[r²SCAN] low-density a-InGaZnO4 model with ρ = 4.75 g·cm⁻³, In atom (with a share of the trapped electrons; neighbours O at 2.15, 2.27 and 2.28 Å; nearest metal In at 3.06 Å; 2.64 Å from the defect) at interstitial H (charge -1; as a hydroxyl; nearest metals Ga at 2.3 Å, Zn at 2.4 Å, In at 2.6 Å, Zn at 2.9 Å and In at 3.0 Å) (remark: a learned potential made the glass; metals trap two of the electrons, and in HSE06 such forms are almost never as stable as charge +1): gain of s electrons in the atom's sphere (relative to the same atom without the defect) = 0.22